Calculated properties

* RbCoS2 in R-3m: TASK mean electron mass 0.56 m_e
* monoclinic KInAs in C2/m: GGA-PBEsol mean electron mass 0.16 m_e
* tetragonal SiGe in I4̄: vdW-DF (remark: doubtful) mean electron mass 0.27 m_e
* orthorhombic Sc₂O₃ in Pbca, under biaxial strain of +1.2% in the (100) plane: r²SCAN mean electron mass 2.52 m_e
* tetragonal MgAg₂ZrSe₄ in I4̄, +3.6% biaxial strain in (001), no Poisson relaxation: M06-SX mean electron mass 0.52 m_e
* tetragonal AuGaGeSe₄ in I4̄: HSE06 mean electron mass 0.15 m_e
* monoclinic Ge₂H₆Zn in P2₁/c: r2SCAN+D3(BJ) mean electron mass 0.45 m_e
* monoclinic Cs₂H₂Te in C2/c: HSE06 mean electron mass 0.57 m_e
* triclinic C₆H₃I₂NSe₃ in P1̄: N12-SX (remark: doubtful) mean electron mass 1.83 m_e
* B8 MgTe, ε_[112̄0] = -1%, uniaxial: MN12-L mean electron mass 0.33 m_e
* rhombohedral BiPTe₃ in R3m: TASK mean electron mass 0.23 m_e
* TlZnSbBr6 in P312, on the lattice of TlCdSbBr6: HSE06 mean electron mass 0.72 m_e
* B2 SrTe, at a pressure of 1 GPa: M06-SX mean electron mass 0.34 m_e
* tetragonal SrTa₂O₆ in P4/mmm, under biaxial strain of +1% in the (001) plane: r²SCAN (remark: doubtful) mean electron mass 0.44 m_e
* monoclinic Ba₂Sr₄N₃H₃ in C2/m, under biaxial strain of +0.5% in the (010) plane: HSE06 mean electron mass 0.59 m_e
* hexagonal RbBeP in P6₃/mmc: LDA mean electron mass 0.31 m_e
* Cs3NaS2 in P-4m2: GGA-PBEsol mean electron mass 0.36 m_e
* monoclinic C₄H₁₀N₄O₂ in P2₁/c, +5.4% shear, axes [010] and [001]: r2SCAN+D3(BJ) mean electron mass 2.56 m_e
* rhombohedral CaLi₄P₂ in R3̄m: r²SCAN mean electron mass 0.45 m_e
* trigonal Sr₅TaSb₃O₁₅ in P3m1: BLYP mean electron mass 0.39 m_e
* monoclinic MgCd₂SSe₂ in Cm: GGA-PBEsol mean electron mass 0.13 m_e
* orthorhombic Ba₃ZrTi₂O₉ in Amm2, at a pressure of 6 GPa: r2SCAN-L mean electron mass 0.68 m_e
* orthorhombic Mg₄SSe₂Te in C222, +1.6% strain along the [001] axis, no transverse cell relaxation: r²SCAN mean electron mass 0.23 m_e
* monoclinic CdZn₄Se₃Te₂ in Cm: HSE06 mean electron mass 0.12 m_e